Task: estimate the SCAN+rVV10 result for AgSb₂Te₄ (#166).
Answer: formation energy per atom -0.08 eV atom⁻¹

Q: What does SG4 give for NaZn₂AlSe₄ (#121)?
A: The bulk modulus is 50 GPa.

Task: estimate the TASK result for C4H7BrINS2 (Cc) (at 3 GPa).
Answer: computed band gap 3.00 eV

Task: estimate the HSE06+D3(BJ) result for α-stannous oxide (+2.4% strain along [110], no Poisson relaxation).
Answer: computed band gap 0.29 eV
As measured, unstrained SnO (P4/nmm) has a band gap of 0.7 eV (indirect, approximate).

Task: estimate the r2SCAN+D3(BJ) result for Kr (P63/mmc).
Answer: m_e* 0.47 m_0
As measured, Kr (solid, Fm-3m) has an electron mass of 0.5 m_e (from Wannier series of methyl iodide impurity, impurity absorption spectra).

Task: estimate the SevenNet-0 (machine-learned potential) result for TiRuSb₂O₈ (#38) (remark: without LO-TO splitting).
Answer: highest phonon wavenumber at q = 0 (without LO–TO splitting) 813 cm^-1

Task: estimate the DFT-PBEsol result for Cd5HgSe4Te2 (P3m1).
Answer: ρ_calc 6.089 g/cm3, average distance from each atom to its closest neighbor 2.681 angstrom, unit-cell edge length a 4.406 angstrom, c lattice constant 21.64 angstrom and average of the 4 shortest interatomic distances from the Hg site 2.675 angstrom

Q: What does DFT (r2SCAN) give for SnCd₂HgS₄ (#121)?
A: The computed E_g^dir is 1.734 eV.